compound; system; theory; remark; ground-state Bader charge of Hf [e]; Bader charge on core-ionised Hf, counting the hole's positive charge [e]
F-terminated monoclinic HfO2(001) (7.6 bridging F/nm²); "surface Hf atom (bonded to 4 O and 2 F, and to O of the adsorbate; 1.0 Å below the adsorbate-free surface's top heavy atom) beside reacted hexafluoroacetylacetone (enol) (split into C5HF6O2 (on Hf) and H (on O)), areal coverage of 0.95 per square nanometer"; r2SCAN on r2SCAN+rVV10 geometries; "one of several forms of this termination; the surface is metastable, as it has a lower form; other products may be lower"; 2.69; 2.85